Calculations on WP [I41md] with PBEsol yield a DOS near EF (about ±0.2 eV) of 0.529 states/eV per atom and an average band velocity magnitude at EF of 4.828 10⁵ m/s. With r2SCAN, we obtain for a (110) film of CoSi₂ (about 9 Å thick) a DOS near EF (about ±0.2 eV) of 0.525 states/eV per atom. With LDA, we obtain for the (010) surface of marcasite CrSb₂ (10.1 Å film) a DOS near EF (about ±0.2 eV) of 0.733 states/eV per atom, a spin polarization around the Fermi energy of 22.61 % and a highest spin magnetic moment among all atomic sites of 3.365 μ_B. With LDA, we obtain for ZrTe₂ [P3̄m1, No. 164] a DOS near EF (about ±0.2 eV) of 0.337 states/eV per atom and an average band velocity magnitude at EF of 5.574 10⁵ m/s. With LDA, we obtain for the (100) surface of SrCu2O3 [Cmmm] (7.8 Å film) a DOS near EF (about ±0.2 eV) of 0.702 states/eV per atom. With r2SCAN, we obtain for a (111) film of Be₂B (about 11 Å thick) a DOS near EF (about ±0.2 eV) of 0.289 states/eV per atom. Calculations on the (010) surface of Pd2GeSi [Pmc21] (6.2 Å film) with PBEsol yield a DOS near EF (about ±0.2 eV) of 0.470 states/eV per atom. With RPBE, we obtain for the (112̄0) surface of hcp Pt [P6₃/mmc, No. 194] (5.5 Å film) a DOS near EF (about ±0.2 eV) of 1.864 states/eV per atom. With PBEsol, we obtain for the (10-10) surface of hcp Sr [P63/mmc] (14.5 Å film) a DOS near EF (about ±0.2 eV) of 1.415 states/eV per atom. With r²SCAN+rVV10, we obtain for BaCo₂As₂ [I4/mmm, No. 139] a DOS near EF (about ±0.2 eV) of 0.752 states/eV per atom, a spin polarization around the Fermi energy of 33.01 % and a highest spin magnetic moment among all atomic sites of 0.399 μ_B. With PBEsol, we obtain for the (110) surface of TaAl [P4/mmm] (6.0 Å film) a DOS near EF (about ±0.2 eV) of 0.696 states/eV per atom. Calculations on the (010) surface of BaAu₂PbO₄ [C2/m, No. 12] (5.7 Å film) with revPBE yield a DOS near EF (about ±0.2 eV) of 0.612 states/eV per atom.